| crystal | case | theory | remark | molecular adsorption energy (negative if bound) [eV] |
|---|---|---|---|---|
| bare W(110) | (cyclopentadienyl)tris(dimethylamido)hafnium adsorbed on a full inhibitor layer of butyl(dimethylamino)dimethylsilane (bound by SiMe2(nBu)(NMe2) → SiC8H20N* + ½ H2; 2.0 per nm²), less one molecule per cell,, 1.48 nm² cell | optB88-vdW//r²SCAN+rVV10 | not checked against measurements; it binds more strongly between the inhibitors | -1.17 |
| amorphous Si3N4, surface groups: 4.3 NH2/nm² + 4.3 NH/nm² | tetrakis(dimethylamido)hafnium adsorbed on a full inhibitor layer of CF3COOH (bound by CF3COOH + NH2* → C2O2F3* + NH3; 3.4 per nm²), 1.16 nm² of surface per supercell | rev-vdW-DF2//r²SCAN+rVV10 | not checked against measurements; one patch of a glass that a learned potential made; the slab has a lower form | -0.62 |
| a-SiO2 slab with 4.1 surface OH per nm² | methoxo(methyl)bis(methylcyclopentadienyl)hafnium adsorbed on a full inhibitor layer of acetic acid (bound by AcOH + OH* → C2H3O2* + H2O; 3.4 per nm²), 1.45 nm² of surface per supercell | r²SCAN+rVV10 | not checked against measurements; one patch of a glass that a learned potential made; the slab has a lower form | -0.87 |
| clean ruthenium (0001) surface | dichlorodimethylsilane adsorbed, 1.01 nm² of surface per supercell | optB88-vdW//r²SCAN+rVV10 | not checked against measurements | -0.73 |